MnRhTe, thin (110)-oriented layer, ~11 Å thick, indexed on the ordered crystal's axes, outermost Mn replaced by Cd by PBEsol+DMFT -> calculated band gap 0.00 eV
Ti3Ta (Imm2), (100) surface, 7.0 Å film by HSE06 -> work function 3.26 eV
Mg₂Ni₃In₃ (P6₃/mcm), In-site Ge, 1 of 12 replaced by r2SCAN+SOC -> density of states within about 0.4 eV of the Fermi level 0.363 states/eV per atom
Hf₃PtS₈ (P2/m), isolated sheet, 1 monolayer by rVV10 -> calculated band gap 1.15 eV
Hf₂Sn, thin (001)-oriented layer, t ≈ 14 Å, outermost Hf atoms replaced with Nb by TM -> density of states within about 0.2 eV of the Fermi level 1.202 states/eV per atom
La₃Co₇Ga₂ (C2/m) by r2SCAN -> density of states within about 0.4 eV of the Fermi level 0.866 states/eV per atom, spin polarisation near the Fermi level -50.00 %, largest spin moment on one atom 1.607 μB
Li₃BaNb₄O₁₂ (Im3̄) by HSE06 -> density of states within about 0.4 eV of the Fermi level 0.124 states/eV per atom
Mo2GaC MAX phase (P63/mmc), Pd substituting for Ga, 1 in 8 by TM -> density of states within about 0.4 eV of the Fermi level 0.600 states/eV per atom
CaInClBr₂ (Cmcm), neutral Br-site vacancy, vs. pure elements, 30 atoms/cell by HSE06 (remark: doubtful: it includes the strain energy of another functional's geometry) -> formation energy 3.80 eV
MgHg2ZnTe4 (R3m) by HSE12 -> calculated widest gap near the Fermi level 1.020 eV, calculated gap between filled and empty levels 1.020 eV
Ir₈Cu (I4/mmm), (100) surface, slab thickness = 16.2 Å by HISS -> density of states within about 0.2 eV of the Fermi level 0.723 states/eV per atom
Ir2ZnAl, (110) film, about 13 Å thick, with Sc for the outermost Ir by HSE06 -> calculated band gap 0.00 eV
Sr₂ScRuO₆ (C2/m), neutral Sr-site vacancy, 30-atom simulation cell by r2SCAN+D3(BJ) (remark: not the ground state) -> net spin moment of the cell 7 μB, largest spin moment on one atom 1.440 μB
NbPtCu₂Ni₂ (Imm2) by r2SCAN -> mean distance from Ni to its 6 nearest neighbours 2.370 Å
FeIr2Ni (I-4m2), (100) surface, 5.5 Å film by SevenNet-l3i5 (machine-learned potential) -> surface energy 2.53 J/m²
MgO₂ (Pa3̄), Mg-site Ta, 1 of 8 replaced by GAM (remark: doubtful: the cell isn't fully relaxed) -> substitution energy -1.06 eV